Computed values

MgS₂C₂O₆F₆ (R3̄), two-dimensional structure, 2-layer slab / rVV10 / valence band maximum below the vacuum level: 8.08 eV
InAl3P3As (Cm), (010) surface, 4.0 Å film / N12-SX / valence band maximum below the vacuum level: 6.20 eV
(0 1 0) AlCdAgTe₃ surface (Cm), 11.1 Å thin film / vdW-DF2 / valence band maximum below the vacuum level: 5.49 eV
In2STe2 (Imm2), (100) surface, 4.4 Å film / DFT (PBEsol) / valence band maximum below the vacuum level: 5.56 eV